{"formula": "thermal ALD of Ru on Ru(0001) from Ru(acac)3, then HI, then H2", "case": "doses: 10 Pa for 2 s then 100 Pa for 10 s then 100 Pa for 10 s, with 5 s purges, acac: acetylacetonate", "xc": "a mean-field microkinetic model on rev-vdW-DF2 (worse than guessing on published processes)", "remark": "this model missed its lab check; the model has no sink for the precursor's carbon, so any that stays limits growth; by-products leave only because the model's crowding weakens their binding; self-limited growth, with solid C favoured", "net GPC (Ru, 200 °C) [atoms/nm²]": 0.23, "net GPC (Ru, 300 °C) [atoms/nm²]": 0.40, "net GPC (Ru, 400 °C) [atoms/nm²]": 0.43}